DFT results

## 2H-AlN, substitutional rhenium on the aluminum site (Re$_{\mathrm{Al}}$), charge +4, atom: N with 1 Re at 1.83 Å and 3 Al at 2.07 to 2.08 Å, 1.8 Å from the defect
r²SCAN ΔSCF results
remark: such values missed their lab check
N 1s binding energy shift with respect to the pristine bulk: 3.90 eV
initial-state N 1s binding-energy shift with respect to the pristine crystal: 4.73 eV
final-state contribution to the N 1s core-level shift relative to the perfect crystal: -0.83 eV

## bare β-Si3N4(0001), N atom (bonded to 3 Si) of intact adsorbed trisilylamine, coverage 0.67 per nm²
PBEsol ΔSCF on r²SCAN+rVV10 geometries results
remark: not checked against measurements; the surface is metastable, as it has a lower form; at best metastable, as a reacted form is lower
shift in N 1s core ionisation energy relative to nitrogen attached to 3 Si in SiH$_{3}$(NSi$_{2}$H$_{6}$) gas: 0.47 eV